DFT results

Q: What does DFT-r2SCAN give for MnCuGdGe2 (I-4m2)?
A: The elastic constant C13 is 70.22 GPa, the elastic constant C33 is 159.8 GPa, the elastic constant C44 is 63.48 GPa, the largest spin moment on one atom is 7.183 μB, the Poisson's ratio (Hill average) is 0.255 and the longitudinal speed of sound in a polycrystal is 4.681 km/s.

Q: What does DFT-PBEsol give for HfNa2K2Te4 (C222)?
A: The mean electron effective mass is 1.10 electron masses.

Task: estimate the AM05 result for Bi4Rh4TiHf3 (P-43m).
Answer: elastic constant C44 51.84 GPa, Poisson's ratio (Hill average) 0.330, longitudinal speed of sound in a polycrystal 4.165 km/s, transverse speed of sound in a polycrystal 2.101 km/s and elastic Debye temperature 254.9 K

Q: What does DFT (LDA) give for TaPt (P4/mmm) (remark: doubtful: it includes the strain energy of another functional's geometry)?
A: The formation energy is -0.67 eV per atom.